Task: estimate the r²SCAN + T-matrix and Boltzmann transport result for the point defect As<sub>Zn</sub> in zinc(II) oxide (q = +3, defect density 1×10²⁰ cm⁻³, without phonon-carrier scattering) (remark: this method missed its lab check on dopants that give free carriers; the defect's scattering is probably a little low; the longest shear waves are probably too slow).
Answer: mean phonon scattering rate at 0.5 THz due solely to defect-induced IFC changes 0.054 ns⁻¹ and mean phonon scattering rate at 1 THz due solely to defect-induced IFC changes 0.77 ns⁻¹

Q: What does r²SCAN + T-matrix and Boltzmann transport give for the point defect Gd<sub>Si</sub> in elemental silicon (q = +1, Gd relaxed off-site, no electron–phonon scattering, defect density 1e20 cm⁻³) (remark: this method missed its lab check on dopants that give free carriers)?
A: The mean phonon scattering rate at 1 THz due solely to defect-induced IFC changes is 0.34 ns⁻¹, the mean phonon scattering rate at 1.5 THz due solely to defect-induced IFC changes is 1.9 ns⁻¹, the mean phonon scattering rate at 2 THz due solely to defect-induced IFC changes is 11 ns⁻¹, the mean phonon scattering rate at 3 THz due solely to defect-induced IFC changes is 68 ns⁻¹, the mean phonon scattering rate at 4 THz due solely to defect-induced IFC changes is 180 ns⁻¹ and the mean phonon scattering rate at 6 THz due solely to defect-induced IFC changes is 140 ns⁻¹.

Q: What does PBEsol (partly with r²SCAN force constants) + T-matrix and Boltzmann transport give for the point defect Nb<sub>Ga</sub> in rhombohedral IGZO (space group R3m, No. 160) (ordered structure, +2 charge state, defect concentration 1×10²⁰ cm⁻³, electron-phonon scattering neglected) (remark: the same calculation in r2SCAN missed its lab check on dopants that give free carriers; the defect's scattering is probably a little low; the real, disordered material conducts heat much less well)?
A: The mean phonon scattering rate at 0.5 THz due solely to defect-induced IFC changes is 0.013 ns⁻¹, the mean phonon scattering rate at 1 THz due solely to defect-induced IFC changes is 0.18 ns⁻¹, the mean phonon scattering rate at 1.5 THz due solely to defect-induced IFC changes is 0.87 ns⁻¹, the mean phonon scattering rate at 2 THz due solely to defect-induced IFC changes is 3.3 ns⁻¹, the mean phonon scattering rate at 3 THz due solely to defect-induced IFC changes is 37 ns⁻¹ and the mean phonon scattering rate at 4 THz due solely to defect-induced IFC changes is 61 ns⁻¹.

Q: What does r²SCAN + T-matrix and Boltzmann transport give for the point defect Y<sub>C</sub> in cubic diamond (carbon) (q = -1, defect density 1×10²⁰ cm⁻³, without phonon-carrier scattering) (remark: this method missed its lab check on dopants that give free carriers)?
A: The mean phonon scattering rate at 4 THz due solely to defect-induced IFC changes is 6.8 ns⁻¹, the mean phonon scattering rate at 6 THz due solely to defect-induced IFC changes is 110 ns⁻¹, the mean phonon scattering rate at 8 THz due solely to defect-induced IFC changes is 880 ns⁻¹, the mean phonon scattering rate at 12 THz due solely to defect-induced IFC changes is 120 ns⁻¹, the mean phonon scattering rate at 16 THz due solely to defect-induced IFC changes is 170 ns⁻¹ and the mean phonon scattering rate at 24 THz due solely to defect-induced IFC changes is 140 ns⁻¹.

Task: estimate the r²SCAN + T-matrix and Boltzmann transport result for the point defect C<sub>O</sub> in bixbyite indium sesquioxide (1×10²⁰ cm⁻³ defects in the +4 charge state, C displaced on relaxation into an interstitial–vacancy-like pair, without phonon–carrier scattering) (remark: this method missed its lab check on dopants that give free carriers; the defect's scattering is probably a little low; the change in the bonds probably reaches beyond the atoms calculated; rough, as an atom is too loosely held to be harmonic).
Answer: mean phonon scattering rate at 0.5 THz due solely to defect-induced IFC changes 0.33 ns⁻¹, mean phonon scattering rate at 1 THz due solely to defect-induced IFC changes 5.6 ns⁻¹, mean phonon scattering rate at 1.5 THz due solely to defect-induced IFC changes 31 ns⁻¹, mean phonon scattering rate at 2 THz due solely to defect-induced IFC changes 120 ns⁻¹, mean phonon scattering rate at 3 THz due solely to defect-induced IFC changes 170 ns⁻¹ and mean phonon scattering rate at 4 THz due solely to defect-induced IFC changes 150 ns⁻¹

Task: estimate the r²SCAN + T-matrix and Boltzmann transport result for C on B's site in zinc-blende BP (space group F-43m) (neutral, 1 unpaired electron, 1e20 defects/cm³) (remark: this method missed its lab check; leaves out scattering by the defect's spin or reorientation; sensitive to a small gap between the defect's levels).
Answer: mean phonon scattering rate at 1.5 THz due solely to defect-induced IFC changes 0.0077 ns⁻¹, mean phonon scattering rate at 2 THz due solely to defect-induced IFC changes 0.025 ns⁻¹, mean phonon scattering rate at 3 THz due solely to defect-induced IFC changes 0.13 ns⁻¹, mean phonon scattering rate at 4 THz due solely to defect-induced IFC changes 0.43 ns⁻¹, mean phonon scattering rate at 6 THz due solely to defect-induced IFC changes 3.0 ns⁻¹ and mean phonon scattering rate at 8 THz due solely to defect-induced IFC changes 9.8 ns⁻¹

Q: What does HSE06 (partly with r²SCAN force constants) + T-matrix and Boltzmann transport give for B on Si's site in 4H-SiC (space group P63mc) (4H polytype, hexagonal (h) Si site, charge -1, no free-carrier scattering, 1e20 defects/cm³) (remark: the same calculation in r2SCAN missed its lab check on dopants that give free carriers; the defect's scattering is probably a little low)?
A: The mean phonon scattering rate at 2 THz due solely to defect-induced IFC changes is 0.0082 ns⁻¹, the mean phonon scattering rate at 3 THz due solely to defect-induced IFC changes is 0.046 ns⁻¹, the mean phonon scattering rate at 4 THz due solely to defect-induced IFC changes is 0.17 ns⁻¹, the mean phonon scattering rate at 6 THz due solely to defect-induced IFC changes is 1.2 ns⁻¹, the mean phonon scattering rate at 8 THz due solely to defect-induced IFC changes is 6.6 ns⁻¹ and the mean phonon scattering rate at 12 THz due solely to defect-induced IFC changes is 29 ns⁻¹.

Q: What does PBEsol (partly with r²SCAN force constants) + T-matrix and Boltzmann transport give for W on Al's site in wurtzite AlN (space group P63mc) (charge +1, 2 unpaired electrons, no free-carrier scattering, 1e20 defects/cm³) (remark: the same calculation in r2SCAN missed its lab check on dopants that give free carriers; the defect's scattering is probably a little low; leaves out scattering by the defect's spin or reorientation)?
A: The mean phonon scattering rate at 2 THz due solely to defect-induced IFC changes is 0.63 ns⁻¹, the mean phonon scattering rate at 3 THz due solely to defect-induced IFC changes is 3.9 ns⁻¹, the mean phonon scattering rate at 4 THz due solely to defect-induced IFC changes is 18 ns⁻¹, the mean phonon scattering rate at 6 THz due solely to defect-induced IFC changes is 96 ns⁻¹, the mean phonon scattering rate at 8 THz due solely to defect-induced IFC changes is 68 ns⁻¹ and the mean phonon scattering rate at 12 THz due solely to defect-induced IFC changes is 55 ns⁻¹.

Q: What does PBEsol (partly with r²SCAN force constants) + T-matrix and Boltzmann transport give for the point defect As<sub>N</sub> in gallium(III) nitride (neutral defects at 1e20 cm⁻³) (remark: the same calculation in r2SCAN missed its lab check)?
A: The mean phonon scattering rate at 1 THz due solely to defect-induced IFC changes is 0.041 ns⁻¹, the mean phonon scattering rate at 1.5 THz due solely to defect-induced IFC changes is 0.23 ns⁻¹, the mean phonon scattering rate at 2 THz due solely to defect-induced IFC changes is 0.92 ns⁻¹, the mean phonon scattering rate at 3 THz due solely to defect-induced IFC changes is 11 ns⁻¹, the mean phonon scattering rate at 4 THz due solely to defect-induced IFC changes is 80 ns⁻¹ and the mean phonon scattering rate at 6 THz due solely to defect-induced IFC changes is 48 ns⁻¹.

Q: What does r²SCAN + T-matrix and Boltzmann transport give for the point defect Cu<sub>Al</sub> in α-aluminium oxide (space group R-3c, No. 167) (q = -2, Cu relaxed off-site, no electron–phonon scattering, defect density 1e20 cm⁻³) (remark: this method missed its lab check on dopants that give free carriers; the defect's scattering is probably a little low)?
A: The mean phonon scattering rate at 2 THz due solely to defect-induced IFC changes is 0.77 ns⁻¹, the mean phonon scattering rate at 3 THz due solely to defect-induced IFC changes is 4.4 ns⁻¹, the mean phonon scattering rate at 4 THz due solely to defect-induced IFC changes is 77 ns⁻¹, the mean phonon scattering rate at 6 THz due solely to defect-induced IFC changes is 140 ns⁻¹, the mean phonon scattering rate at 8 THz due solely to defect-induced IFC changes is 160 ns⁻¹ and the mean phonon scattering rate at 12 THz due solely to defect-induced IFC changes is 170 ns⁻¹.

Task: estimate the r²SCAN + T-matrix and Boltzmann transport result for the point defect Cu<sub>Al</sub> in aluminium antimonide (q = -2, defect density 1×10²⁰ cm⁻³, without phonon-carrier scattering) (remark: this method missed its lab check on dopants that give free carriers; the defect's scattering is probably a little low).
Answer: mean phonon scattering rate at 0.5 THz due solely to defect-induced IFC changes 0.014 ns⁻¹, mean phonon scattering rate at 1 THz due solely to defect-induced IFC changes 0.29 ns⁻¹, mean phonon scattering rate at 1.5 THz due solely to defect-induced IFC changes 3.3 ns⁻¹, mean phonon scattering rate at 2 THz due solely to defect-induced IFC changes 17 ns⁻¹ and mean phonon scattering rate at 3 THz due solely to defect-induced IFC changes 27 ns⁻¹

Task: estimate the r²SCAN + T-matrix and Boltzmann transport result for the point defect Ta<sub>Hf</sub> in monoclinic hafnium dioxide (q = +1, defect density 1×10²⁰ cm⁻³, without phonon-carrier scattering) (remark: this method missed its lab check on dopants that give free carriers; the defect's scattering is probably a little low; the change in the bonds probably reaches beyond the atoms calculated; the host's anharmonic force constants fit less well than usual).
Answer: mean phonon scattering rate at 1.5 THz due solely to defect-induced IFC changes 0.19 ns⁻¹, mean phonon scattering rate at 2 THz due solely to defect-induced IFC changes 0.68 ns⁻¹, mean phonon scattering rate at 3 THz due solely to defect-induced IFC changes 4.6 ns⁻¹, mean phonon scattering rate at 4 THz due solely to defect-induced IFC changes 9.8 ns⁻¹, mean phonon scattering rate at 6 THz due solely to defect-induced IFC changes 14 ns⁻¹ and mean phonon scattering rate at 8 THz due solely to defect-induced IFC changes 28 ns⁻¹

Task: estimate the HSE06 (partly with r²SCAN force constants) + T-matrix and Boltzmann transport result for the point defect Cu<sub>i</sub> in magnesia (q = +1, defect density 1×10²⁰ cm⁻³, without phonon-carrier scattering) (remark: the same calculation in r2SCAN missed its lab check on dopants that give free carriers; the defect's scattering is probably a little low; rough, as an atom is too loosely held to be harmonic).
Answer: mean phonon scattering rate at 2 THz due solely to defect-induced IFC changes 910 ns⁻¹, mean phonon scattering rate at 3 THz due solely to defect-induced IFC changes 770 ns⁻¹, mean phonon scattering rate at 4 THz due solely to defect-induced IFC changes 310 ns⁻¹, mean phonon scattering rate at 6 THz due solely to defect-induced IFC changes 320 ns⁻¹, mean phonon scattering rate at 8 THz due solely to defect-induced IFC changes 180 ns⁻¹ and mean phonon scattering rate at 12 THz due solely to defect-induced IFC changes 300 ns⁻¹

Q: What does r²SCAN + T-matrix and Boltzmann transport give for the point defect C<sub>N</sub> in beta-trisilicon tetranitride (N(2c) site on the threefold axis, neutral charge state, 1 unpaired electron, defect concentration 1 × 10²⁰ cm⁻³) (remark: this method missed its lab check; leaves out scattering by the defect's spin or reorientation; this method makes the pure crystal's conductivity far too high)?
A: The mean phonon scattering rate at 2 THz due solely to defect-induced IFC changes is 0.095 ns⁻¹, the mean phonon scattering rate at 3 THz due solely to defect-induced IFC changes is 1.0 ns⁻¹, the mean phonon scattering rate at 4 THz due solely to defect-induced IFC changes is 1.6 ns⁻¹, the mean phonon scattering rate at 6 THz due solely to defect-induced IFC changes is 23 ns⁻¹, the mean phonon scattering rate at 8 THz due solely to defect-induced IFC changes is 29 ns⁻¹ and the mean phonon scattering rate at 12 THz due solely to defect-induced IFC changes is 17 ns⁻¹.

Q: What does HSE06 (partly with r²SCAN force constants) + T-matrix and Boltzmann transport give for the point defect Ge<sub>Ga</sub> in corundum-type gallia (q = +1, defect density 1×10²⁰ cm⁻³, without phonon-carrier scattering) (remark: the same calculation in r2SCAN missed its lab check on dopants that give free carriers; the defect's scattering is probably a little low)?
A: The mean phonon scattering rate at 1.5 THz due solely to defect-induced IFC changes is 0.093 ns⁻¹, the mean phonon scattering rate at 2 THz due solely to defect-induced IFC changes is 0.46 ns⁻¹, the mean phonon scattering rate at 3 THz due solely to defect-induced IFC changes is 5.4 ns⁻¹, the mean phonon scattering rate at 4 THz due solely to defect-induced IFC changes is 23 ns⁻¹, the mean phonon scattering rate at 6 THz due solely to defect-induced IFC changes is 15 ns⁻¹ and the mean phonon scattering rate at 8 THz due solely to defect-induced IFC changes is 41 ns⁻¹.

Q: What does PBEsol (partly with r²SCAN force constants) + T-matrix and Boltzmann transport give for the point defect Sn<sub>Ga</sub> in gallium(III) arsenide (q = +1, defect density 1×10²⁰ cm⁻³, without phonon-carrier scattering) (remark: the same calculation in r2SCAN missed its lab check on dopants that give free carriers; the defect's scattering is probably a little low)?
A: The mean phonon scattering rate at 0.5 THz due solely to defect-induced IFC changes is 0.0017 ns⁻¹, the mean phonon scattering rate at 1 THz due solely to defect-induced IFC changes is 0.037 ns⁻¹, the mean phonon scattering rate at 1.5 THz due solely to defect-induced IFC changes is 0.38 ns⁻¹, the mean phonon scattering rate at 2 THz due solely to defect-induced IFC changes is 5.8 ns⁻¹, the mean phonon scattering rate at 3 THz due solely to defect-induced IFC changes is 3.6 ns⁻¹ and the mean phonon scattering rate at 4 THz due solely to defect-induced IFC changes is 0.50 ns⁻¹.

Q: What does r²SCAN + T-matrix and Boltzmann transport give for the point defect H<sub>As</sub> in c-boron monoarsenide (1×10²⁰ defects per cm³ in the -1 charge state, 1 unpaired spin each, H displaced from the lattice site, without phonon-carrier scattering) (remark: this method missed its lab check on dopants that give free carriers; leaves out scattering by the defect's spin or reorientation)?
A: The mean phonon scattering rate at 1.5 THz due solely to defect-induced IFC changes is 1.5 ns⁻¹, the mean phonon scattering rate at 2 THz due solely to defect-induced IFC changes is 32 ns⁻¹, the mean phonon scattering rate at 3 THz due solely to defect-induced IFC changes is 37 ns⁻¹, the mean phonon scattering rate at 4 THz due solely to defect-induced IFC changes is 110 ns⁻¹, the mean phonon scattering rate at 6 THz due solely to defect-induced IFC changes is 77 ns⁻¹ and the mean phonon scattering rate at 8 THz due solely to defect-induced IFC changes is 77 ns⁻¹.

Task: estimate the r²SCAN + T-matrix and Boltzmann transport result for N on P's site in zinc-blende GaP (space group F-43m) (neutral, 1e20 defects/cm³) (remark: this method missed its lab check).
Answer: mean phonon scattering rate at 0.5 THz due solely to defect-induced IFC changes 0.00092 ns⁻¹, mean phonon scattering rate at 1 THz due solely to defect-induced IFC changes 0.022 ns⁻¹, mean phonon scattering rate at 1.5 THz due solely to defect-induced IFC changes 0.21 ns⁻¹, mean phonon scattering rate at 2 THz due solely to defect-induced IFC changes 1.3 ns⁻¹ and mean phonon scattering rate at 3 THz due solely to defect-induced IFC changes 22 ns⁻¹

Q: What does PBEsol (partly with r²SCAN force constants) + T-matrix and Boltzmann transport give for the point defect Cl<sub>As</sub> in indium(III) arsenide (q = +2, defect density 1×10²⁰ cm⁻³, without phonon-carrier scattering) (remark: the same calculation in r2SCAN missed its lab check on dopants that give free carriers; the defect's scattering is probably a little low; the host's gap nearly or wholly closes in this functional)?
A: The mean phonon scattering rate at 0.5 THz due solely to defect-induced IFC changes is 0.35 ns⁻¹, the mean phonon scattering rate at 1 THz due solely to defect-induced IFC changes is 16 ns⁻¹, the mean phonon scattering rate at 1.5 THz due solely to defect-induced IFC changes is 55 ns⁻¹ and the mean phonon scattering rate at 2 THz due solely to defect-induced IFC changes is 64 ns⁻¹.

Task: estimate the PBEsol (partly with r²SCAN force constants) + T-matrix and Boltzmann transport result for the point defect F<sub>N</sub> in cubic boron nitride (space group F-43m, No. 216) (q = +2, defect density 1×10²⁰ cm⁻³, without phonon-carrier scattering) (remark: the same calculation in r2SCAN missed its lab check on dopants that give free carriers; the defect's scattering is probably a little low).
Answer: mean phonon scattering rate at 3 THz due solely to defect-induced IFC changes 0.45 ns⁻¹, mean phonon scattering rate at 4 THz due solely to defect-induced IFC changes 1.8 ns⁻¹, mean phonon scattering rate at 6 THz due solely to defect-induced IFC changes 27 ns⁻¹, mean phonon scattering rate at 8 THz due solely to defect-induced IFC changes 360 ns⁻¹, mean phonon scattering rate at 12 THz due solely to defect-induced IFC changes 29 ns⁻¹ and mean phonon scattering rate at 16 THz due solely to defect-induced IFC changes 83 ns⁻¹

Q: What does r²SCAN + T-matrix and Boltzmann transport give for the point defect Nb<sub>Ge</sub> in zinc-blende Ge<sub>0.5</sub>Si<sub>0.5</sub> (ordered structure, charge state -1, 2 unpaired electrons, free-carrier scattering neglected, defect concentration 1 × 10²⁰ cm⁻³) (remark: this method missed its lab check on dopants that give free carriers; leaves out scattering by the defect's spin or reorientation; the real, disordered material conducts heat much less well)?
A: The mean phonon scattering rate at 0.5 THz due solely to defect-induced IFC changes is 0.034 ns⁻¹, the mean phonon scattering rate at 1 THz due solely to defect-induced IFC changes is 0.57 ns⁻¹, the mean phonon scattering rate at 1.5 THz due solely to defect-induced IFC changes is 3.4 ns⁻¹, the mean phonon scattering rate at 2 THz due solely to defect-induced IFC changes is 17 ns⁻¹, the mean phonon scattering rate at 3 THz due solely to defect-induced IFC changes is 130 ns⁻¹ and the mean phonon scattering rate at 4 THz due solely to defect-induced IFC changes is 67 ns⁻¹.

Q: What does HSE06 (partly with r²SCAN force constants) + T-matrix and Boltzmann transport give for the point defect N<sub>O</sub> in wurtzite beryllia (q = -1, defect density 1×10²⁰ cm⁻³, without phonon-carrier scattering) (remark: the same calculation in r2SCAN missed its lab check on dopants that give free carriers; the defect's scattering is probably a little low; the change in the bonds probably reaches beyond the atoms calculated)?
A: The mean phonon scattering rate at 3 THz due solely to defect-induced IFC changes is 0.027 ns⁻¹, the mean phonon scattering rate at 4 THz due solely to defect-induced IFC changes is 0.11 ns⁻¹, the mean phonon scattering rate at 6 THz due solely to defect-induced IFC changes is 0.81 ns⁻¹, the mean phonon scattering rate at 8 THz due solely to defect-induced IFC changes is 3.1 ns⁻¹, the mean phonon scattering rate at 12 THz due solely to defect-induced IFC changes is 26 ns⁻¹ and the mean phonon scattering rate at 16 THz due solely to defect-induced IFC changes is 21 ns⁻¹.

Task: estimate the r²SCAN + T-matrix and Boltzmann transport result for the point defect Si<sub>P</sub> in indium(III) phosphide (q = -1, defect density 1×10²⁰ cm⁻³, without phonon-carrier scattering) (remark: this method missed its lab check on dopants that give free carriers; the defect's scattering is probably a little low; the change in the bonds probably reaches beyond the atoms calculated).
Answer: mean phonon scattering rate at 0.5 THz due solely to defect-induced IFC changes 0.0043 ns⁻¹, mean phonon scattering rate at 1 THz due solely to defect-induced IFC changes 0.11 ns⁻¹, mean phonon scattering rate at 1.5 THz due solely to defect-induced IFC changes 2.6 ns⁻¹, mean phonon scattering rate at 2 THz due solely to defect-induced IFC changes 21 ns⁻¹ and mean phonon scattering rate at 3 THz due solely to defect-induced IFC changes 18 ns⁻¹

Task: estimate the PBEsol (partly with r²SCAN force constants) + T-matrix and Boltzmann transport result for the point defect Ta<sub>Ge</sub> in germanium (defect charge -1, spin moment 2 μ<sub>B</sub>, concentration 1·10²⁰ cm⁻³, neglecting scattering by free electrons and holes) (remark: the same calculation in r2SCAN missed its lab check on dopants that give free carriers; leaves out scattering by the defect's spin or reorientation; from a small supercell, whose images affect the defect strongly; the host's gap nearly or wholly closes in this functional; sensitive to a small gap between the defect's levels).
Answer: mean phonon scattering rate at 0.5 THz due solely to defect-induced IFC changes 0.15 ns⁻¹, mean phonon scattering rate at 1 THz due solely to defect-induced IFC changes 3.4 ns⁻¹, mean phonon scattering rate at 1.5 THz due solely to defect-induced IFC changes 89 ns⁻¹, mean phonon scattering rate at 2 THz due solely to defect-induced IFC changes 130 ns⁻¹, mean phonon scattering rate at 3 THz due solely to defect-induced IFC changes 70 ns⁻¹ and mean phonon scattering rate at 4 THz due solely to defect-induced IFC changes 6.6 ns⁻¹